Computed values

DFT-r2SCAN run on Cr9Sr6O2S22 [R-3, rhombohedral], 600 K (remark: metallic, and in good metals electrons carry most of the heat; the lattice part leaves out scattering by electrons, so may be too high) finished: lattice thermal conductivity (a) = 0.73 W/(m K), lattice thermal conductivity (b) = 0.73 W/(m K), lattice thermal conductivity (c) = 0.55 W/(m K)
DFT-r2SCAN run on HoRe2 [P63/mmc] finished: rms displacement at 298 K (Ho, c) = 0.066 Å, rms displacement at 298 K (Ho, perpendicular to c) = 0.067 Å, rms displacement at 298 K (Re, c) = 0.063 Å, rms displacement at 298 K (Re, perpendicular to c) = 0.065 Å